## C (Fd-3m, #227), W interstitial defect (W_i)
DD-RSH-CAM results
distance from the W atom to its nearest neighbour, C (charge +2): 1.83 Å
distance from the W atom to its nearest neighbour, C (charge +1): 1.82 Å
distance from the W atom to its nearest neighbour, C (charge 0): 1.74 Å
distance from the W atom to its nearest neighbour, C (charge -1): 1.87 Å